- gas-phase dissociation SiCl3(StBu)⁺ → SiCl2(StBu)⁺ + Cl: ωB97M-V//ωB97X-D3(BJ) (remark: not checked against measurements) dissociation energy at 0 K 2.43 eV
- the gas-phase dissociation SeHI⁺ → SeH + I⁺: ωB97M-V//ωB97X-D3(BJ) (remark: not checked against measurements) dissociation energy at 0 K 2.99 eV
- gas-phase reaction CBr2I2⁻ → CBrI2 + Br⁻: ωB97M-V//ωB97X-D3(BJ) (remark: not checked against measurements) dissociation energy at 0 K 0.80 eV
- the gas-phase dissociation Ta(NEt2)3⁻ → Ta(NEt2)2⁻ + NEt2: ωB97M-V//ωB97X-D3(BJ) (remark: not checked against measurements; a ground state's spin is unsure; more diffuse functions might bind the anion more; the ion is at best metastable) dissociation energy at 0 K 3.40 eV
- dissociation of Ru(C2H4)⁺ into Ru and C2H4⁺ in the gas phase: ωB97M-V//ωB97X-D3(BJ) (remark: not checked against measurements; an atom's spin-orbit lowering may be too small) dissociation energy at 0 K 5.07 eV
- the gas-phase dissociation W(NMe2)⁺ → W⁺ + NMe2: ωB97M-V//ωB97X-D3(BJ) (remark: not checked against measurements) dissociation energy at 0 K 4.61 eV
- the gas-phase dissociation MoO2Cl(NH2)⁺ → MoOCl(NH2) + O⁺: ωB97M-V//ωB97X-D3(BJ) (remark: not checked against measurements; a ground state's spin is unsure) dissociation energy at 0 K 9.60 eV
- gas-phase dissociation Nb(NMe2)5⁺ → Nb(NMe2)4⁺ + NMe2: ωB97M-V//ωB97X-D3(BJ) (remark: not checked against measurements) dissociation energy at 0 K 0.90 eV
- gas-phase dissociation Si(nBu)F3⁻ → Si(nBu)F2 + F⁻: ωB97M-V//ωB97X-D3(BJ) (remark: not checked against measurements; the ion is at best metastable; a dipole-bound anion wouldn't show in this basis) dissociation energy at 0 K 2.80 eV
- the gas-phase dissociation BMe2Br⁺ → BMeBr + CH3⁺: ωB97M-V//ωB97X-D3(BJ) (remark: not checked against measurements) dissociation energy at 0 K 4.26 eV
- the gas-phase dissociation SnHI2⁺ → SnHI + I⁺: ωB97M-V//ωB97X-D3(BJ) (remark: not checked against measurements) dissociation energy at 0 K 3.99 eV
- the gas-phase dissociation YOCl⁻ → YO⁻ + Cl: ωB97M-V//ωB97X-D3(BJ) (remark: not checked against measurements) dissociation energy at 0 K 4.75 eV
- gas-phase dissociation GeMe3(StBu)⁺ → GeMe2(StBu)⁺ + CH3: ωB97M-V//ωB97X-D3(BJ) (remark: not checked against measurements) dissociation energy at 0 K 1.31 eV
- gas-phase dissociation CHF=CF⁺ → C2HF + F⁺, parent molecule: 1,2-difluorovinyl radical: ωB97M-V//ωB97X-D3(BJ) (remark: not checked against measurements; a ground state's spin is unsure) dissociation energy at 0 K 10.18 eV
- gas-phase dissociation RhMeCl⁺ → RhMe + Cl⁺: ωB97M-V//ωB97X-D3(BJ) (remark: not checked against measurements; a ground state's spin is unsure) dissociation energy at 0 K 7.55 eV
- the gas-phase dissociation RuCl2(NH2)⁺ → RuCl(NH2)⁺ + Cl: ωB97M-V//ωB97X-D3(BJ) (remark: not checked against measurements) dissociation energy at 0 K 2.84 eV
- gas-phase dissociation RuMeCl⁻ → RuMe⁻ + Cl: ωB97M-V//ωB97X-D3(BJ) (remark: not checked against measurements; spin-contaminated) dissociation energy at 0 K 5.16 eV
- MoF4 + NH2⁺ product channel in the gas-phase dissociation of MoF4(NH2)⁺: ωB97M-V//ωB97X-D3(BJ) (remark: not checked against measurements) dissociation energy at 0 K 4.46 eV
- gas-phase dissociation WF6(NHMe2)⁻ (in loosely held pieces) → WF5(NHMe2)⁻ + F: ωB97M-V//ωB97X-D3(BJ) (remark: not checked against measurements) dissociation energy at 0 K 4.87 eV
- the gas-phase dissociation GeCl2(OH)⁺ → GeCl2 + OH⁺: ωB97M-V//ωB97X-D3(BJ) (remark: not checked against measurements) dissociation energy at 0 K 6.87 eV
- gas-phase dissociation Co(OMe)2⁻ → Co(OMe) + OCH3⁻: ωB97M-V//ωB97X-D3(BJ) (remark: not checked against measurements; a ground state's spin is unsure; spin-contaminated) dissociation energy at 0 K 3.54 eV
- gas-phase dissociation GaH2(OSiMe3)⁻ → GaH2 + OSiMe3⁻: ωB97M-V//ωB97X-D3(BJ) (remark: not checked against measurements) dissociation energy at 0 K 2.24 eV
- the gas-phase dissociation BiBr⁻ → Bi + Br⁻: ωB97M-V//ωB97X-D3(BJ) (remark: not checked against measurements) dissociation energy at 0 K 1.16 eV
- the gas-phase dissociation GeH3⁻ → GeH2⁻ + H: ωB97M-V//ωB97X-D3(BJ) (remark: not checked against measurements) dissociation energy at 0 K 2.98 eV